Computed values

* elemental selenium (P3$_1$21): LDA (VWN) (remark: doubtful: it includes the strain energy of another functional's geometry) total-energy difference E − E_C2/c -132.2 meV atom⁻¹
* SrO2 (P42/mnm): GGA-PBEsol total-energy difference E − E_C2/c 80.81 meV atom⁻¹
* Mg2TaN3 (C2/m): HSE06 hybrid DFT (remark: doubtful: it includes the strain energy of another functional's geometry) total-energy difference E − E_C2/c -5.67 meV atom⁻¹